First-principles data

With LDA, we obtain for Mg-Mo co-doped wurtzite AlN with 12.5% Mg and 4.17% Mo on the cation sites (stress-free, one quasi-random Al40Mg6Mo2N48 cell, single domain) (remark: the same calculation in r2SCAN+rVV10 missed its lab check) a piezoelectric constant d33 of 10.8 pm/V, a piezoelectric constant d31 of -4.0 pm/V, a piezoelectric constant d15 of -3.1 pm/V and a piezoelectric constant d33,f of a clamped film (along c) of 7.51 pm/V.
With r2SCAN on r2SCAN+rVV10 geometries, we obtain for a Hf atom (bonded to 2 Cl and 10 C) of intact adsorbed HfCp2Cl2 on bare Cu(111) (coverage 1.14 per nm²) (remark: a charge-transfer final state, so the main line may lie higher) a Bader charge of Hf (with the core hole, counting its charge) of 1.92 e and an adsorbate's gain of Bader electrons with the core hole (which overstates the charge transfer) of 0.87.
With LDA, we obtain for HfO2:(Nb,N) in the polar Pca2₁ phase, 12.5% cation-site Nb and 6.25% anion-site N (stress-free, one quasi-random Hf28Nb4O60N4 cell, uniform polarization reversal with oxygen crossing the cation planes, through Pbcm) (remark: not checked against measurements) a switching barrier of 153.1 meV per formula unit, an energy of the reversed state relative to the start, with the dopants left in place of 10.6 meV per formula unit and a spontaneous polarization (half the charge switched along c) of 66.7 μC/cm².
With r2SCAN+rVV10, we obtain for the band of the S-H stretch of SH bonded to Ge (4 modes per cell) on Ge(100)-(2×1), with one SH and one H on each dimer, and every SH on the same side of the row (1.3 nm² cell) a mean length of the stretching bonds of 1.347 Å and a Cartesian force constant between the bond's two atoms (along the bond) of 24.5 eV/Å².
Calculations on the etch step (*O)2SiF2 + CH3F(g) → (*O)SiF3 + *OCH3 (CH3F breaking the Si-O back bond) on α-quartz SiO2(0001) with 9.7 geminal silanols per nm² (1.44 nm² cell) with HSE06-D3(BJ)//r2SCAN+rVV10 (remark: r2SCAN+rVV10 missed its lab check on barriers) yield an activation barrier (from the adsorbed state) of 3.52 eV, a transition-state energy (relative to the separated reactants) of 3.12 eV and a reverse barrier (from an intermediate) of 1.54 eV.
With transition-state theory on r2SCAN+rVV10, we obtain for the reaction N-H* + SiH3Cl → N-SiH3* + HCl on amorphous Si3N4 surface with 4.3 NH2 nm⁻² and 4.3 NH nm⁻² (1.16 nm² cell, gas at 10 Pa) (remark: not checked against measurements; its edge-sharing tetrahedra may be unusually reactive; one patch of a glass that a learned potential made; the adsorbed by-product has given its proton to another atom; the slab has a lower form) a Arrhenius activation energy of desorption of the gaseous product (250 °C) of 0.98 eV, a log10 of the prefactor of desorption of the gaseous product in s⁻¹ (250 °C) of 16.4 and a log10 of the rate constant of desorption of the gaseous product in s⁻¹ (250 °C) of 6.9.
With RPBE ΔSCF on r2SCAN+rVV10 geometries, we obtain for a C atom (in CH3AlCl; bonded to 3 H and Al, and to Ir of the surface) of reacted AlMe2Cl (split into CH3AlCl (on Ir and O) and CH3 (on O)) on (111) surface of iridium with 25% of its fcc hollows occupied by oxygen in a 2×2 superstructure (coverage 0.98 per nm²) (remark: not checked against measurements; other products may be lower) a core-level C 1s binding-energy shift (relative to C bonded to 3 H and Al in gaseous AlMe2Cl, after adding the adsorbate-free surface's work function) of -0.78 eV.
With DD-RSH-CAM, we obtain for a Cd substitutional on Ga (Cd_{Ga}) in wurtzite gallium(III) nitride (remark: this method missed its lab check) a highest stable charge of 1 e and a lowest stable charge of -1 e.
Calculations on an In atom (bonded to 6 O; 3.13 Å from the defect) at interstitial H (charge +1; as a hydroxyl; nearest metals In at 2.6 Å, In at 2.7 Å, In at 2.7 Å, In at 2.8 Å and In at 3.0 Å) in amorphous In-Zn-O with In:Zn = 5:1 with HSE06 on r2SCAN geometries (remark: such values missed their lab check, which had only other elements; a learned potential made the glass) yield a quadrupole coupling C_Q of ¹¹⁵In of 359 MHz.
Calculations on tetragonal La2BiN (P4/nmm) (r2SCAN structure) with r2SCAN + Boltzmann transport with a constant relaxation time (remark: this method missed its lab check on Hall coefficients for a constant mean free path; without dispersion, so weakly bound layers or chains may lie too far apart; its Fermi surface is small, so slight doping could change this greatly; it has a gap, or nearly one, in some functional, so may be no metal) yield an ordinary weak-field Hall coefficient at 295 K (negative if electron-like) (field along a) of 132 ×10⁻¹⁰ m³/C, an ordinary weak-field Hall coefficient at 295 K (negative if electron-like) (field along c) of -982 ×10⁻¹⁰ m³/C and an ordinary weak-field Hall coefficient at 295 K (negative if electron-like) (averaged over directions) of -239 ×10⁻¹⁰ m³/C.
With r2SCAN+rVV10, we obtain for one chromium atom on an unsupported 1H-MoSe2 monolayer with two neighbouring columns of selenium removed (remark: this method missed its lab check) a binding energy (at its deepest site, against the free atom, positive if bound) of 3.24 eV, an energy relative to the free atom (at the transition state for passing through) of -2.81 eV, an energy relative to bulk Cr (at its deepest site) of 0.51 eV, an energy relative to bulk Cr (at the transition state for passing through) of 0.93 eV, an energy relative to an adatom on the pristine sheet (at its deepest site) of -2.09 eV and an energy relative to an adatom on the pristine sheet (at the transition state for passing through) of -1.66 eV.
With harmonic transition-state theory on RPBE//rev-vdW-DF2, we obtain for HCHO* → HCO* + H* on Co/Si-terminated CoSi2(110) a log10 of the forward rate constant in s⁻¹ (200 °C) of 4.4, a log10 of the forward rate constant in s⁻¹ (300 °C) of 6.0, a log10 of the forward rate constant in s⁻¹ (400 °C) of 7.0, a log10 of the backward rate constant in s⁻¹ (300 °C, per site at unit coverages) of 10.9 and a log10 of the reaction probability per collision from the gas (300 °C) of -0.5.
With B2GP-PLYP-D3(BJ)//ωB97X-D3(BJ), we obtain for gaseous Al(iPr)3 (name: triisopropylaluminium) a vertical ionization energy of 8.39 eV and an adiabatic ionization energy of 7.66 eV.
Calculations on MoO2Cl2* → MoO2Cl* + Cl* on Mo(110) precovered with 7.1 NH/nm² (1.12 nm² cell) with harmonic transition-state theory on r2SCAN+rVV10//rev-vdW-DF2 (remark: the same calculation in rev-vdW-DF2 missed its lab check on clean surfaces' barriers; the layer has a lower arrangement that the search missed; the layer rearranges into a higher form than its reference, and a lower one may exist; the search may have missed a lower arrangement of the layer; may be too fast, as any rise to the separated fragments isn't counted) yield a log10 of the reaction probability per collision from the gas (300 °C, if the layer doesn't block it) of 0.0.
Calculations on gaseous MgF(NH2) (name: amidofluoromagnesium) with binary-encounter-Bethe (BEB) theory on Hartree-Fock orbitals with an ωB97M-V threshold (remark: not checked against measurements) yield a total electron-impact ionization cross section at 10 eV of 0.103 Å², a total electron-impact ionization cross section at 12 eV of 0.402 Å², a total electron-impact ionization cross section at 15 eV of 0.872 Å², a total electron-impact ionization cross section at 20 eV of 2.15 Å², a total electron-impact ionization cross section at 30 eV of 3.97 Å² and a total electron-impact ionization cross section at 50 eV of 5.55 Å².
Calculations on an isolated system of one neutral boron atom and one neutral carbon atom (lowest electronic state found, relative to the separate atoms) with scalar-relativistic Hartree-Fock (remark: not checked against measurements) yield an interaction energy (0.6 Å apart) of 61.21 eV, an interaction energy (0.7 Å apart) of 38.15 eV, an interaction energy (0.8 Å apart) of 22.57 eV, an interaction energy (0.9 Å apart) of 11.48 eV, an interaction energy (1 Å apart) of 4.337 eV and an interaction energy (1.1 Å apart) of 0.358 eV.
Calculations on the gas-phase reaction WMeF5 → WF5 + Me with a collision-limit estimate on CCSD(T)//PBE0-D3(BJ) (remark: not checked against measurements) yield a log10 of an upper bound on the high-pressure rate constant in s⁻¹ (200 °C) of -3.1, a log10 of an upper bound on the high-pressure rate constant in s⁻¹ (300 °C) of 0.6 and a log10 of an upper bound on the high-pressure rate constant in s⁻¹ (400 °C) of 3.3.
Calculations on bcc-W(110)/Si/bcc-W(110) with an interfacial Si areal density of 3.5 nm⁻² (listed from the bottom up, close-packed rows parallel) with PBEsol (remark: the same calculation in r2SCAN missed its lab check; an idealized interface; the parted faces rebuild) yield a work of separation (at the weakest cut) of 6.21 J/m².
Calculations on the gas-phase reaction MoO2F2 + NH3 → MoO2F(NH2) + HF with ωB97M-V//PBE0-D3(BJ) (remark: not checked against measurements; the barrier from the reactants' complex may be much higher) yield an activation enthalpy at 298 K (one step, from separated reactants) of 42.2 kJ/mol, a Gibbs energy of activation at 298 K and 1 bar (one step, from separated reactants) of 86 kJ/mol, a Gibbs energy of activation at 500 K and 1 bar (one step, from separated reactants) of 116 kJ/mol and a Gibbs energy of activation at 700 K and 1 bar (one step, from separated reactants) of 145 kJ/mol.
Calculations on interstitial H (charge 0; as H on metal; nearest metals Zn at 1.7 Å, In at 2.1 Å, In at 2.7 Å, In at 3.1 Å and Ga at 3.3 Å) in InGaZnO4 with an amorphous structure with LAK on r2SCAN geometries (remark: not checked against measurements; a learned potential made the glass; the structure isn't a minimum in HSE06; this form is never the stable one in HSE06) yield a standard deviation of the whole ESR pattern from In, Ga and H hyperfine splittings of 24.4 mT, a standard deviation of the whole ESR pattern from In, Ga and H hyperfine splittings (without the nucleus that adds most) of 18.4 mT and a participation ratio of the spin (as a share of a cell of about 170 atoms) of 0.042.
With RPBE//r2SCAN+rVV10, we obtain for the reaction SnH4(g) → SnH3* + H* (dissociative adsorption) at neighbouring atoms of two dimers in one row (bare Ge and bare Ge) on clean Si(001)-2×1 (2.36 nm² cell) (remark: r2SCAN+rVV10 missed its lab check on barriers; a barrierless path may exist; a state with two lone dangling bonds may have a lower, spin-polarized form) an activation barrier (from the adsorbed state) of 0.19 eV, a transition-state energy (relative to the separated reactants) of 0.18 eV and a reverse barrier of 1.13 eV.
With r2SCAN+rVV10, we obtain for polar orthorhombic (Pca21) HfO2 with Ce on 6.25% of the cation sites ((001) film at -1% biaxial strain, one quasi-random Hf30Ce2O64 cell, single domain, axis 1 the long one and 3 along the polarization as counted from fluorite) (remark: not checked against measurements) a piezoelectric constant e33 of -1.20 C/m², a piezoelectric constant e31 of -1.17 C/m², a piezoelectric constant e32 of -1.44 C/m², a piezoelectric constant e15 of -0.09 C/m² and a piezoelectric constant e24 of 0.71 C/m².
Calculations on the gas-phase reaction Ge(NEt2)2 → GeH(NEt2) + EtN=CHMe with transition-state theory on CCSD(T)//PBE0-D3(BJ) (remark: not checked against measurements) yield a log10 of the high-pressure rate constant in s⁻¹ (200 °C) of -1.9, a log10 of the high-pressure rate constant in s⁻¹ (300 °C) of 0.8 and a log10 of the high-pressure rate constant in s⁻¹ (400 °C) of 2.7.
With ωB97M-V//ωB97X-D3(BJ), we obtain for the gas-phase dissociative electron attachment e⁻ + ZnEt(nBu) → Zn(nBu)⁻ + C2H5 (remark: not checked against measurements) a thermochemical threshold energy at 0 K of 2.06 eV.